Simulation summary

When Rh(hfac)(CO)2 adsorbed on Rh(211) precovered with 5.6 CH3 per nm² (1.78 nm² cell, hfac: hexafluoroacetylacetonate) is calculated with RPBE//rev-vdW-DF2 (remark: the same calculation in rev-vdW-DF2 missed its lab check on clean surfaces), the adsorption energy (negative values indicate binding) is 2.18 eV and the coverage-induced change in adsorption energy from the clean surface (positive if weaker) is 3.54 eV.
When O2 on the fully C–H terminated 4H-SiC(000-1) surface (undissociated, 1.02 molecules/nm²) is calculated with HSE06-D3//r²SCAN+rVV10 (remark: not checked against measurements; the gap nearly closes, so it's sensitive to the cell and method; at best metastable, as a reacted form is lower in r2SCAN+rVV10), the E_ads (negative for stable adsorption) is -0.09 eV.
When adsorbed RuOF4 on Ru(0001) with preadsorbed Al at 13.8 atoms/nm² (surface cell area 1.02 nm²) is calculated with r²SCAN+rVV10//rev-vdW-DF2 (remark: the same calculation in rev-vdW-DF2 missed its lab check on clean surfaces; an adsorbed state may be short-lived; it may split as it lands), the adsorption energy (negative values indicate binding) is -8.73 eV and the coverage-induced change in adsorption energy from the clean surface (positive if weaker) is -3.33 eV.
When MoBr4 on Si-terminated Mo3Si(110) with 8.9 preadsorbed Si atoms per nm² (surface cell area 1.35 nm²) is calculated with rev-vdW-DF2 (remark: this method missed its lab check on clean surfaces; an adsorbed state may be short-lived), the adsorption energy (negative values indicate binding) is -2.62 eV.
We ran rev-vdW-DF2 on MoF6 on CO/Mo(110) at a precoverage of 10.7 CO/nm² (surface cell area 1.12 nm²) (remark: this method missed its lab check on clean surfaces) and found that its adsorption energy (negative values indicate binding) is -0.21 eV and its coverage-induced change in adsorption energy from the clean surface (positive if weaker) is 2.39 eV.
We ran r²SCAN+rVV10//rev-vdW-DF2 on AlClF2 adsorbed on Al-terminated D023-ZrAl3(110) (remark: the same calculation in rev-vdW-DF2 missed its lab check) and found that its adsorption energy (negative values indicate binding) is -2.56 eV and its formation energy relative to Al(s), HCl(g), HF(g) and H2(g) is -6.14 eV.
We ran r²SCAN+rVV10 on Ti(OiPr)4 adsorbed on bare GaN(10-10) (undissociated, 0.55 molecules/nm²) (remark: not checked against measurements) and found that its E_ads (negative for stable adsorption) is -4.30 eV.
When TaCl5 adsorbed on the clean p(2×2) Si0.5Ge0.5(100) surface with buckled dimers (undissociated, 0.82 molecules/nm²) is calculated with r²SCAN+rVV10 (remark: this method missed its lab check; partly dissociated, with a bond stretched by over 18%; one random arrangement of the alloy), the E_ads (negative for stable adsorption) is -2.01 eV.